{"formula": "C13H10BrNO2", "sg": "P-1, no. 2", "xc": "r2SCAN+rVV10", "electrons per atom (filled shells, N 2p)": 3.7, "band centre from the valence band top (filled shells, N 2p) [eV]": -6.27, "electrons per atom (filled shells, Br 4p)": 5.0, "band centre from the valence band top (filled shells, Br 4p) [eV]": -3.13}
{"formula": "Sc5PtZn4", "sg": "P4/mmm, no. 123", "xc": "DFT (r2SCAN)", "formation energy [eV per atom]": -0.60}
{"formula": "LiCuNpS3", "sg": "Cmcm, no. 63", "case": "237Np Mössbauer parameters", "xc": "DFT (r2SCAN)", "isomer shift against NpAl2 (Np) [mm/s]": 1}
{"formula": "C6H8FNO2", "sg": "P41", "xc": "hybrid DFT (HSE06)", "computed band gap [eV]": 7.14}
{"formula": "C11H15N3O6S", "sg": "P2_1, no. 4", "xc": "hybrid DFT (HSE06)", "computed least direct gap [eV]": 4.85, "computed band gap with spin-orbit coupling [eV]": 4.83}
{"formula": "C13H12Cl2FeN3O3", "sg": "P-1, no. 2", "xc": "r2SCAN+rVV10", "electron density of states mass [m_e]": 14, "effective density of conduction states at 300 K [per cm³]": 1.3e+21, "distance to the next conduction band of its spin [eV]": 0.16, "hole density of states mass [m_e]": 21, "effective density of valence states at 300 K [per cm³]": 2.4e+21, "distance to the next valence band of its spin [eV]": 0.33}
{"formula": "C6H4B2Cl6N2Se", "sg": "C2/c, no. 15", "xc": "r2SCAN+rVV10", "electron density of states mass [m_e]": 12, "effective density of conduction states at 300 K [per cm³]": 9.8e+20, "distance to the next conduction band [eV]": 0.00, "hole mass [m_e]": 7.4, "hole density of states mass [m_e]": 7.2, "effective density of valence states at 300 K [per cm³]": 4.9e+20}
{"formula": "SrZn3", "sg": "Cmcm, no. 63", "xc": "DFT (r2SCAN)", "mean Bader charge (Sr) [e]": 1.33, "mean Bader charge (Zn) [e]": -0.44}